Computed values

1. RuFe<sub>3</sub>CaSrSi<sub>4</sub> (space group P4/nmm, tetragonal): DFT-PBEsol atomic volume 15.9 A^3/atom
2. In<sub>3</sub>BiTe<sub>6</sub> (space group P2<sub>1</sub>/m, monoclinic): r2SCAN+rVV10 formation energy per atom -0.36 eV per atom
3. SnZrHfO6 (space group P21/c, monoclinic), no spin: r2SCAN+rVV10 formation energy per atom -3.18 eV per atom
4. NiCu<sub>2</sub>Cl<sub>6</sub> (space group C2/m, monoclinic): r2SCAN+U energy lowering from the most stable collinear to a spiral spin structure 1.6 meV per magnetic atom, spin-spiral rotation angle per unit length 168 ° per nm, spin-spiral period 21 Å, canting angle from collinear alignment of the spin spiral's closest spins that rotate relative to each other 56 °
5. CuFe2O4 (space group Pnma): r2SCAN+U atomic volume 10.4 A^3/atom
6. Pt<sub>4</sub>Cr<sub>2</sub>Si (space group I4/mmm, tetragonal): DFT (r2SCAN) atomic volume 15.0 A^3/atom
7. CsCN (space group R3m): DFT (r2SCAN) atomic volume 25.4 A^3/atom
8. CdGeN2 (space group Pna21): a photovoltaic cell's simulation (drift-diffusion, with HSE06's gap and AMSET on r2SCAN's bands) η<sub>PV</sub> (520 nm laser illumination) 50.4 %, PV cell fill factor under monochromatic laser light at 520 nm 72 %, zero-bias spectral responsivity (SR) at a laser wavelength of 520 nm 396 mA/W, PV cell open circuit voltage under laser light (λ = 520 nm) 1.76 V